Crystal; Case; Theory; Remark; Result
Si0.5Ge0.5(100)(2×1) with two H per dimer (one on each atom); "etch step (*Si)Ge(OH)3 + H2O(g) + H2O(g) → *SiH + Ge(OH)4(g) + H2O(g) (H2O breaking the last Ge-Si back bond, with a second H2O as the proton's relay; once the site has reacted with 2 H2O), Ge site, reactant r(Ge-O) = 1.78, 1.79, 1.80 Å and r(Ge-Si) = 2.40 Å, rupture of the 2.40 Å bond, A_cell = 1.22 nm²"; HSE06-D3(BJ)//r2SCAN+rVV10 with a CCSD(T) cluster correction; "r2SCAN+rVV10 missed its lab check on barriers; one random arrangement of the alloy; the relay never takes the proton"; "activation barrier relative to the adsorbed reactants 2.17 eV; relative TS energy (separated reactants = 0) 1.32 eV"
bare TiN film surface, (100) orientation; reaction NH3 → NH2* + H* (dissociative adsorption), 1.16 nm² surface cell; rev-vdW-DF2//r2SCAN+rVV10; "r2SCAN+rVV10 missed its lab check on barriers; its electronic state is in doubt"; "activation barrier relative to the adsorbed state 1.07 eV; saddle-point energy relative to the separated reactants 0.21 eV; activation energy for the back reaction 0.06 eV"